DFT-LDA gives VFe2In (space group Fm-3m) (on the lattice of VFe2Al) a total magnetic moment per atom of 0.00 μB/atom. DFT (PBE) gives ordered MoGe0.5Si0.5 (space group Fm-3m) (on the lattice of Ru2GeSi) a total magnetic moment per atom of 0.00 μB/atom. WC gives HfNi2 (space group Fd-3m) (on the lattice of HfW2) a total magnetic moment per atom of 0.00 μB/atom. vdW-DF-cx gives TiCu (space group P4/mmm) (on the lattice of MoCu) a total magnetic moment per atom of 0.00 μB/atom. DFT (PBEsol) gives A15 V3Co (on the lattice of V3Ir) a total magnetic moment per atom of 0.00 μB/atom. DFT-LDA gives Hf3VN4 (space group Pm-3m) (remark: not the ground state) a total magnetic moment per atom of 0.16 μB/atom. r2SCAN meta-GGA gives Cs2NaVCl6 (space group Fm-3m) a total magnetic moment per atom of 0.20 μB/atom. DFT (PBEsol) gives NiCu2In (space group F-43m) (on the lattice of NiCu2Al) a total magnetic moment per atom of 0.00 μB/atom.